CsCaTbCl₆ (No. 149) by r2SCAN+rVV10 shifted to the HSE06 gap (remark: 4f levels left out) -> direct optical absorption onset E_onset at 1 μm⁻¹ 7.01 eV, theoretical optical absorption onset relative to Eg 0.06 eV, direct optical absorption onset E_onset at 10 μm⁻¹ 7.09 eV, optical absorption coefficient for vertical transitions at a wavelength of 589 nm 0.00 per μm, ideal solar cell efficiency η (thickness L = 0.5 μm, direct absorption) 0.0 %
Fr₂CrS₂ (No. 72) by r2SCAN+rVV10 -> average atomic basin volume of francium from Bader analysis 42.3 Å3, average atomic basin volume of chromium from Bader analysis 13.2 Å3, average atomic basin volume of sulfur from Bader analysis 34.3 Å3
Mg₃Ni₂Ga (No. 227) by r²SCAN -> interband imaginary permittivity ε″ at 0.5 eV 71, interband imaginary permittivity ε″ at 0.75 eV 28, interband imaginary permittivity ε″ at 1 eV 23, interband imaginary permittivity ε″ at 1.25 eV 29, interband imaginary permittivity ε″ at 1.5 eV 31, interband imaginary permittivity ε″ at 2 eV 26
ZrIn₂Al (No. 119) by r²SCAN -> avg. Im ε_inter for λ from 800 to 2500 nm 15